## T-phase (P42/nmc) ZrO<sub>2</sub> (101) film with 6 layers of metal ions and vacuum on both sides, indexed on a 3.6 × 3.6 × 5.2 Å cell, with 2 H2O taken up on each face, doped with 1 La for Zr and 1 interstitial H per 45 Å² cell, dopants in the middle layers
LDA on r2SCAN+rVV10 geometries results
remark: not checked against measurements; sensitive to the arrangement of H
abs. change in face-to-face E<sub>vac</sub> offset (doped vs. undoped): 0.54 eV

## substrate-free ZrO<sub>2</sub> film 6 cation layers thick, cut parallel to the (-111) plane of the monoclinic P21/c crystal, 2 H<sub>2</sub>O adsorbed on each face and 1 Sr for Zr with 1 V_O, all per 44 Å² cell, dopants mid-slab
LDA on r2SCAN+rVV10 geometries results
remark: not checked against measurements; sensitive to the arrangement of H
abs. change in face-to-face E<sub>vac</sub> offset (doped vs. undoped): 0.05 eV